DFT results

[PBEsol] cubic europium(II) fluoride: energy to lift an f electron into the empty bands, in the Hubbard-I limit = 2.9 eV
[PBEsol] Yb2O2S [P-3m1]: energy to lift an f electron into the empty bands, in the Hubbard-I limit = 7.3 eV
[PBEsol] SmPd6In [#139]: energy to lift an f electron into the empty bands, in the Hubbard-I limit = 4.8 eV
[PBEsol] Ba2YbCl6 [#164]: energy to lift an f electron into the empty bands, in the Hubbard-I limit = 3.2 eV
[PBEsol] YbSbO4 [#65]: energy to lift an f electron into the empty bands, in the Hubbard-I limit = 6.4 eV
[PBEsol] hexagonal Gd2O3 [P-3m1]: energy to lift an f electron into the empty bands, in the Hubbard-I limit = 9.0 eV
[PBEsol] EuPtN [#131]: energy to lift an f electron into the empty bands, in the Hubbard-I limit = 0.5 eV
[PBEsol] SmCuP2 [#139]: energy to lift an f electron into the empty bands, in the Hubbard-I limit = 5.6 eV